Q: What does optB88-vdW//r2SCAN+rVV10 give for the reaction HfCp(NMe2)3 → Hf(C5H5)(NMe2)2* + NMe2* (HfCp(NMe2)3 = (cyclopentadienyl)tris(dimethylamido)hafnium) at a full inhibitor layer of butanoic acid (bound by nPrCOOH → C4H7O2* + ½ H2; 6.1 per nm²) on clean (111) facet of Cu (A = 1.48 nm² per cell) (remark: not checked against measurements; a structure isn't fully relaxed; a surface atom is drawn up, over an unknown barrier; from a constrained structure, not a true saddle; its electronic state is in doubt)?
A: The transition-state energy (relative to the separated reactants) is 2.67 eV, the activation barrier (from the adsorbed state) is 3.42 eV and the shift of the transition-state energy by the inhibitor (inhibited less uninhibited surface, each at its best site) is 3.06 eV.

Task: estimate the transition-state theory on optB88-vdW//r2SCAN+rVV10 result for the reaction C5H7O2* + H2 → Hacac + H* at a full inhibitor layer of acetylacetone (enol) (bound by Hacac → C5H7O2* + H*; 2.6 per nm²) on clean (001) surface of C54-TiSi2 (10 Pa gas pressure, 1.57 nm² cell) (remark: r2SCAN+rVV10 missed its lab check on layers' densities and losses; from a constrained structure, not a true saddle; the slab has a lower form; with estimated vibrations).
Answer: log10 of the net rate per site in s⁻¹, ignoring competing reactions (150 °C) -24.8, log10 of the net rate per site in s⁻¹, ignoring competing reactions (250 °C) -18.6, log10 of the net rate per site in s⁻¹, ignoring competing reactions (350 °C) -14.4 and log10 of the net rate per site in s⁻¹, ignoring competing reactions (450 °C) -11.5